r2SCAN-D4/SMD//B3LYP-D4 with no outer waters run on aqueous conversion of [NbO(NO3)(OH)2(H2O)2] (distorted octahedral, singlet, ligand bound by 1 O) to [NbO(NO3)(OH)2(H2O)] (octahedral, singlet, ligand bound by 2 O), balanced by liquid water; ligand, in any protonation state: nitrate (remark: not checked against measurements) finished: standard ΔG at 25 °C = 0.5 kJ/mol
r2SCAN-D4/SMD//B3LYP-D4 with no outer waters run on aqueous conversion of [TiOCl2(OH)(H2O)2]⁻ (distorted octahedral, singlet) to [TiOCl2(OH)]⁻ (tetrahedral, singlet), balanced with H2O(l) (remark: not checked against measurements) finished: standard ΔG at 25 °C = -10.4 kJ/mol
PBE0-D3(BJ)/SMD//B3LYP-D4 with no outer waters run on aqueous conversion of [Y(C4H4O6)(H2O)5]⁺ (dodecahedral, singlet, ligand bound by 1 alcohol OH and 2 carboxyl O, protonated at alcohol O and coordinated alcohol O) to [Y(C4H4O6)(H2O)4]⁺ (capped trigonal prismatic, singlet, ligand bound by 1 alcohol OH and 2 carboxyl O, protonated at alcohol O and coordinated alcohol O), balanced by liquid water; ligand, in any protonation state: L-tartrate (remark: not checked against measurements) finished: standard ΔG at 25 °C = 4.7 kJ/mol
ωB97M-V/SMD//B3LYP-D4 with 12 explicit outer waters and a learned potential's vibrations run on aqueous conversion of [Cu(C3H4N2)(H2O)4]²⁺ (square pyramidal, doublet, ligand bound by 1 ring N, protonated at ring N) to [Cu(C3H4N2)(H2O)5]²⁺ (octahedral, doublet, ligand bound by 1 ring N, protonated at ring N), balanced by liquid water; ligand, in any protonation state: imidazole (remark: not checked against measurements; unsure by about 10 kJ/mol) finished: standard ΔG at 25 °C = 2.0 kJ/mol
r2SCAN-D4/SMD//B3LYP-D4 with no outer waters run on aqueous conversion of [TiO(C2H4NO2)(OH)3(H2O)]²⁻ (distorted octahedral, singlet, ligand bound by 1 amine N) to [TiO(C2H4NO2)(OH)3]²⁻ (trigonal bipyramidal, singlet, ligand bound by 1 amine N), balanced by liquid water; ligand, in any protonation state: glycinate (remark: not checked against measurements) finished: standard ΔG at 25 °C = -8.6 kJ/mol
PBE0-D3(BJ)/SMD//B3LYP-D4 with no outer waters run on aqueous conversion of [Ni(C3H5O3)(H2O)4]⁺ (octahedral, triplet, ligand bound by 1 alcohol OH and 1 carboxyl O, protonated at coordinated alcohol O) to [Ni(C3H5O3)(H2O)5]⁺ (octahedral, triplet, ligand bound by 1 carboxyl O, protonated at alcohol O), balanced by liquid water; ligand, in any protonation state: L-lactate (remark: not checked against measurements) finished: standard ΔG at 25 °C = 8.2 kJ/mol
ωB97M-V/SMD//B3LYP-D4 with no outer waters run on aqueous conversion of [In(C2H7NO)(H2O)4]³⁺ (octahedral, singlet, ligand bound by 1 alcohol OH and 1 amine N, protonated at coordinated alcohol O) to [In(C2H7NO)(H2O)5]³⁺ (octahedral, singlet, ligand bound by 1 amine N, protonated at alcohol O), balanced by liquid water; ligand, in any protonation state: ethanolamine (remark: not checked against measurements) finished: standard ΔG at 25 °C = 13.6 kJ/mol
r2SCAN-D4/SMD//B3LYP-D4 with no outer waters run on aqueous conversion of [Fe(CH3S)(H2O)5]²⁺ (octahedral, sextet, ligand bound by 1 thiol S) to [Fe(CH3S)(H2O)4]²⁺ (square pyramidal, sextet, ligand bound by 1 thiol S), balanced by liquid water; ligand, in any protonation state: methanethiolate (remark: not checked against measurements; a ligand is largely a radical, so the oxidation state is only formal) finished: standard ΔG at 25 °C = 21.1 kJ/mol
ωB97M-V/SMD//B3LYP-D4 with no outer waters run on the aqueous conversion of [WO3(H3SiO4)]⁻ (tetrahedral, singlet, ligand bound by 1 O, protonated at O ×3) to [WO2(H3SiO4)(OH)2]⁻ (square pyramidal, singlet, ligand bound by 1 O, protonated at O ×3), balanced by liquid water; ligand, in any protonation state: silicate (remark: not checked against measurements) finished: standard ΔG at 25 °C = 9.8 kJ/mol
ωB97M-V/SMD//B3LYP-D4 with 12 explicit outer waters and a learned potential's vibrations run on aqueous conversion of [Ge(C6H6O7)(OH)2(H2O)2] (octahedral, singlet, ligand bound by 1 alcohol O and 1 carboxyl O, protonated at carboxyl O ×2) to [Ge(C6H7O7)(OH)3] (trigonal bipyramidal, singlet, ligand bound by 1 alcohol O and 1 carboxyl O, protonated at carboxyl O ×3), balanced by liquid water; ligand, in any protonation state: citrate (remark: not checked against measurements; unsure by about 10 kJ/mol) finished: standard ΔG at 25 °C = 8.0 kJ/mol
ωB97M-V/SMD//B3LYP-D4 with 12 explicit outer waters and a learned potential's vibrations run on aqueous conversion of [PbCl(H2O)3]⁺ (seesaw, singlet) to [PbCl(H2O)4]⁺ (square pyramidal, singlet), balanced with H2O(l) (remark: not checked against measurements; unsure by about 10 kJ/mol) finished: standard ΔG at 25 °C = 8.0 kJ/mol
LC-ωPBE-D3(BJ)/SMD//B3LYP-D4 with no outer waters run on aqueous conversion of [As(C6H4O2)(OH)] (trigonal pyramidal, singlet, ligand bound by 2 phenolic O) to [As(C6H5O2)(OH)2] (trigonal pyramidal, singlet, ligand bound by 1 phenolic O, protonated at phenolic O), balanced by liquid water; ligand, in any protonation state: catecholate (remark: not checked against measurements) finished: standard ΔG at 25 °C = 24.6 kJ/mol
r2SCAN-D4/SMD//B3LYP-D4 with no outer waters run on aqueous conversion of [B(O2)(OH)3]²⁻ (tetrahedral, singlet, ligand bound by 1 O) to [BO2(HO2)]²⁻ (trigonal planar, singlet, ligand bound by 1 O, protonated at O), balanced by liquid water; ligand, in any protonation state: peroxide (remark: not checked against measurements) finished: standard ΔG at 25 °C = 1.4 kJ/mol
ωB97M-V/SMD//B3LYP-D4 with no outer waters run on aqueous conversion of [Co(SO3)(H2O)5] (octahedral, quartet, ligand bound by 1 O) to [Co(SO3)(H2O)4] (octahedral, quartet, ligand bound by 2 O), balanced by liquid water; ligand, in any protonation state: sulfite (remark: not checked against measurements) finished: standard ΔG at 25 °C = -0.5 kJ/mol
r2SCAN-D4/SMD//B3LYP-D4 with no outer waters run on aqueous conversion of [NbO(HPO4)(OH)2(H2O)]⁻ (distorted octahedral, singlet, ligand bound by 2 phosphoryl O, protonated at phosphoryl O) to [NbO(H2PO4)(OH)3(H2O)]⁻ (octahedral, singlet, ligand bound by 1 phosphoryl O, protonated at phosphoryl O ×2), balanced by liquid water; ligand, in any protonation state: phosphate (remark: not checked against measurements) finished: standard ΔG at 25 °C = 16.6 kJ/mol
PBE0-D3(BJ)/SMD//B3LYP-D4 with no outer waters run on aqueous conversion of [Mn(OH)3(H2O)3] (octahedral, quintet) to [Mn(OH)3(H2O)2] (square pyramidal, quintet), balanced with H2O(l) (remark: not checked against measurements) finished: standard ΔG at 25 °C = -5.5 kJ/mol
LC-ωPBE-D3(BJ)/SMD//B3LYP-D4 with no outer waters run on the aqueous conversion of [Hf(NO2)(OH)3(H2O)2] (distorted octahedral, singlet, ligand bound by 1 O) to [Hf(NO2)(OH)3(H2O)] (octahedral, singlet, ligand bound by 2 O), balanced by liquid water; ligand, in any protonation state: nitrite (remark: not checked against measurements) finished: standard ΔG at 25 °C = 2.5 kJ/mol
LC-ωPBE-D3(BJ)/SMD//B3LYP-D4 with no outer waters run on aqueous conversion of [Bi(H2O)8]³⁺ (square antiprismatic, singlet) to [Bi(H2O)9]³⁺ (tricapped trigonal prismatic, singlet), balanced with H2O(l) (remark: not checked against measurements) finished: standard ΔG at 25 °C = 7.2 kJ/mol
LC-ωPBE-D3(BJ)/SMD//B3LYP-D4 with no outer waters run on the aqueous conversion of [Ni(C6H8N3O2)(H2O)3]⁺ (octahedral, triplet, ligand bound by 1 amine N, 1 carboxyl O and 1 ring N, protonated at ring N) to [Ni(C6H8N3O2)(H2O)2]⁺ (square pyramidal, triplet, ligand bound by 1 amine N, 1 carboxyl O and 1 ring N, protonated at ring N), balanced by liquid water; ligand, in any protonation state: L-histidinate (remark: not checked against measurements) finished: standard ΔG at 25 °C = 16.8 kJ/mol
r2SCAN-D4/SMD//B3LYP-D4 with no outer waters run on aqueous conversion of [In(C4H13N3)(H2O)3]³⁺ (distorted octahedral, singlet, ligand bound by 3 amine N) to [In(C4H14N3)(OH)(H2O)3]³⁺ (octahedral, singlet, ligand bound by 2 amine N, protonated at amine N), balanced by liquid water; ligand, in any protonation state: diethylenetriamine (remark: not checked against measurements) finished: standard ΔG at 25 °C = -2.6 kJ/mol
LC-ωPBE-D3(BJ)/SMD//B3LYP-D4 with no outer waters run on aqueous conversion of [Si(C9H6NO)(OH)3] (trigonal bipyramidal, singlet, ligand bound by 1 phenolic O and 1 ring N) to [Si(C9H6NO)(OH)3] (tetrahedral, singlet, ligand bound by 1 phenolic O), ligand, in any protonation state: 8-hydroxyquinolinate (remark: not checked against measurements) finished: standard ΔG at 25 °C = 2.9 kJ/mol
LC-ωPBE-D3(BJ)/SMD//B3LYP-D4 with no outer waters run on aqueous conversion of [Ni(C3H2O4)(OH)(H2O)3]⁻ (octahedral, triplet, ligand bound by 2 carboxyl O) to [Ni(C3H2O4)(OH)(H2O)2]⁻ (square pyramidal, triplet, ligand bound by 2 carboxyl O), balanced by liquid water; ligand, in any protonation state: malonate (remark: not checked against measurements) finished: standard ΔG at 25 °C = 1.2 kJ/mol
r2SCAN-D4/SMD//B3LYP-D4 with no outer waters run on aqueous conversion of [Hf(CH4N2O)(OH)4(H2O)] (octahedral, singlet, ligand bound by 1 carbonyl O) to [Hf(CH4N2O)(OH)4(H2O)2] (pentagonal bipyramidal, singlet, ligand bound by 1 carbonyl O), balanced by liquid water; ligand, in any protonation state: urea (remark: not checked against measurements) finished: standard ΔG at 25 °C = 33.1 kJ/mol
PBE0-D3(BJ)/SMD//B3LYP-D4 with no outer waters run on aqueous conversion of [Ce(C2H3O2)(H2O)7]²⁺ (tricapped trigonal prismatic, doublet, ligand bound by 2 carboxyl O) to [Ce(C2H3O2)(H2O)7]²⁺ (dodecahedral, doublet, ligand bound by 1 carboxyl O), ligand, in any protonation state: acetate (remark: not checked against measurements) finished: standard ΔG at 25 °C = -3.6 kJ/mol
PBE0-D3(BJ)/SMD//B3LYP-D4 with no outer waters run on the aqueous conversion of [Al(C4H4O6)(H2O)4]⁺ (octahedral, singlet, ligand bound by 1 alcohol O and 1 carboxyl O, protonated at alcohol O and carboxyl O) to [Al(C4H4O6)(H2O)3]⁺ (octahedral, singlet, ligand bound by 1 alcohol OH and 2 carboxyl O, protonated at alcohol O and coordinated alcohol O), balanced by liquid water; ligand, in any protonation state: L-tartrate (remark: not checked against measurements) finished: standard ΔG at 25 °C = 8.0 kJ/mol
PBE0-D3(BJ)/SMD//B3LYP-D4 with no outer waters run on aqueous conversion of [Hf(NO3)(OH)(H2O)5]²⁺ (dodecahedral, singlet, ligand bound by 2 O) to [Hf(NO3)(OH)(H2O)4]²⁺ (pentagonal bipyramidal, singlet, ligand bound by 2 O), balanced by liquid water; ligand, in any protonation state: nitrate (remark: not checked against measurements) finished: standard ΔG at 25 °C = -9.5 kJ/mol
r2SCAN-D4/SMD//B3LYP-D4 with no outer waters run on aqueous conversion of [ReO3Cl(H2O)2] (distorted octahedral, singlet) to [ReO3Cl] (tetrahedral, singlet), balanced with H2O(l) (remark: not checked against measurements) finished: standard ΔG at 25 °C = 7.9 kJ/mol
ωB97M-V/SMD//B3LYP-D4 with no outer waters run on the aqueous conversion of [Zn(SO4)(H2O)5] (octahedral, singlet, ligand bound by 1 sulfuryl O) to [Zn(SO4)(H2O)4] (trigonal bipyramidal, singlet, ligand bound by 1 sulfuryl O), balanced by liquid water; ligand, in any protonation state: sulfate (remark: not checked against measurements) finished: standard ΔG at 25 °C = 8.9 kJ/mol
ωB97M-V/SMD//B3LYP-D4 with no outer waters run on aqueous conversion of [Ru(C2H4NO2)(H2O)4]²⁺ (octahedral, doublet, ligand bound by 1 amine N and 1 carboxyl O) to [Ru(C2H5NO2)(OH)(H2O)4]²⁺ (octahedral, doublet, ligand bound by 1 carboxyl O, protonated at amine N), balanced by liquid water; ligand, in any protonation state: glycinate (remark: not checked against measurements) finished: standard ΔG at 25 °C = 24.0 kJ/mol
ωB97M-V/SMD//B3LYP-D4 with no outer waters run on aqueous conversion of [Cu(C5H7O2)(H2O)4]⁺ (octahedral, doublet, ligand bound by 2 carbonyl O) to [Cu(C5H7O2)(H2O)2]⁺ (square planar, doublet, ligand bound by 2 carbonyl O), balanced by liquid water; ligand, in any protonation state: acetylacetonate (remark: not checked against measurements) finished: standard ΔG at 25 °C = 5.0 kJ/mol
r2SCAN-D4/SMD//B3LYP-D4 with no outer waters run on aqueous conversion of [CeCl(H2O)7]³⁺ (square antiprismatic, singlet) to [CeCl(H2O)9]³⁺ (bicapped square antiprismatic, singlet), balanced with H2O(l) (remark: not checked against measurements) finished: standard ΔG at 25 °C = 28.2 kJ/mol
PBE0-D3(BJ)/SMD//B3LYP-D4 with no outer waters run on aqueous conversion of [Cu(C4H5O6)(H2O)5]⁺ (octahedral, doublet, ligand bound by 1 carboxyl O, protonated at alcohol O ×2 and carboxyl O) to [Cu(C4H5O6)(H2O)3]⁺ (octahedral, doublet, ligand bound by 2 alcohol OH and 1 carboxyl O, protonated at carboxyl O and coordinated alcohol O ×2), balanced by liquid water; ligand, in any protonation state: L-tartrate (remark: not checked against measurements) finished: standard ΔG at 25 °C = 6.8 kJ/mol